compound, system, method, remark, result
"methylated amorphous SiO2 (a model of SiOCH), with 2.8 Si-CH3 and 1.4 OH per nm²", "bis(ethylcyclopentadienyl)ruthenium adsorbed on a full inhibitor layer of methanesulfonic acid (bound by MeSO3H + OH* → CH3SO3* + H2O; 0.7 per nm²), 1.45 nm² cell", r2SCAN+rVV10, one patch of a glass that a learned potential made; the slab may have a lower form, nearest-neighbour distance from the molecule's H to surface O 2.53 Å; elevation of the precursor's Ru above the highest non-hydrogen atom of the undisturbed layer 1.2 Å; Bader net charge of the adsorbate 0.01 e
a-InGaZnO (In:Ga:Zn = 4:1:1), "O atom (bonded to 3 In at 2.07 to 2.10 Å), defect-free quenched configuration #1", r2SCAN with semicore states, such values missed their lab check; a learned potential made the glass, NQCC C_Q for ¹⁷O 5.44 MHz